With r²SCAN+rVV10, we obtain for one Cr atom on free-standing pristine monolayer 1H-MoS2, at 2% biaxial tension (remark: not checked against measurements; assumes that the spin changes freely) a barrier to pass through the sheet from where it lands of 2.30 eV.